The (11-20) face of Al2PAs [R-3m] (12.7 Å film) was studied in RPBE, where its density of states within about 0.2 eV of the Fermi level equals 0.331 states/eV per atom.
Within PET-OMat-S (machine-learned potential), TaNb2Cr3N6 [P31m] is found to have a transverse speed of sound in a polycrystal of 2.358 km/s and an elastic Debye temperature of 347.2 K.
Within PBE, the (100) face of cadmium metastannate [C2/m] (17.4 Å film) is found to have a surface energy of 0.71 J/m².
Within revPBE+D3(BJ), a 2D form of Mg2SnBr6 [C2/m] (2 layers) is found to have an electron affinity of 3.36 eV.